DFT results

r2SCAN with HSE06 band edges predicts that S on O's site in GaGeO3 (P-31m) (in the growth that favours it most) (remark: further charges may be stable) has a formation energy with Fermi level in mid gap of 1.12 eV.